Calculations on a nearest-neighbor Se(Si)–Clᵢ pair in diamond cubic elemental silicon in Fd3̄m, no. 227 (charge +1) with r²SCAN (remark: such values missed their lab check; one k-point can split like atoms by about 0.3 eV; the frozen core may make Si's shifts 10 to 20% too large) yield an initial-state Si 2p binding-energy shift from the perfect crystal (one atom 4.0 Å from the defect's centre) of 0.27 eV, an initial-state Si 2p binding-energy shift from the perfect crystal (mean over 3 atoms 4.2 Å from the defect's centre) of 0.17 eV, an initial-state Si 2p binding-energy shift from the perfect crystal (one atom 4.4 Å from the defect's centre) of 0.27 eV and an initial-state Si 2p binding-energy shift from the perfect crystal (mean over 2 atoms 4.5 Å from the defect's centre) of 0.27 eV.